Computed values

Task: estimate the PBEsol result for Pd3PtGe2Si2 [Pm] (+1% uniaxial strain along [100]).
Answer: electronic density of states near the Fermi level (within about 0.2 eV) 0.259 states/eV per atom, strain energy 0.448 meV atom⁻¹ and uniaxial stress (tension positive) 0.919 GPa

Q: What does PBEsol give for the indium gallium selenide InGaSe3 [R-3] (remark: doubtful)?
A: The electronic density of states near the Fermi level (within about 0.2 eV) is 0.035 states/eV per atom.

Task: estimate the LDA result for CoZrP2 [P4/nmm] (+3% uniaxial strain along [001], other dimensions held).
Answer: electronic density of states near the Fermi level (within about 0.2 eV) 0.637 states/eV per atom

Task: estimate the PBE+D3 result for beta′-AgCd.
Answer: electronic density of states near the Fermi level (within about 0.2 eV) 0.258 states/eV per atom, Fermi velocity averaged over the Fermi surface 14.44 10⁵ m/s, stiffness matrix element C11 65.98 GPa, stiffness matrix element C12 71.47 GPa and stiffness matrix element C44 41.42 GPa